Computed values

crystal & case & functional & remark & result \\
\hline
aqueous Si-B bond cleavage of SiF3-BH3⁻ (boron-doped silicon cluster model) by HF2⁻ & 3 additional explicit water molecules, 1 M etchant, associative mechanism & ωB97M-V/SMD//B3LYP-D4 & this method missed its lab check; continuum solvation is poor at so high a charge & Gibbs energy of the product complex relative to the separated reactants (25 °C) -93.4 kJ/mol \\
single indium adatom at an A-type step, with its square microfacet, on Re(0001) & - & transition-state theory on PBEsol with r2SCAN+rVV10's prefactor & the same calculation in r2SCAN+rVV10 missed its lab check on barriers; only a scale, as the barrier is under 3 kT & rate per path of hopping on the terrace (25 °C) 1e+11 s⁻¹; rate per path of hopping on the terrace (100 °C) 1.7e+11 s⁻¹; rate per path of hopping on the terrace (250 °C) 2.9e+11 s⁻¹; rate per path of hopping on the terrace (400 °C) 3.9e+11 s⁻¹ \\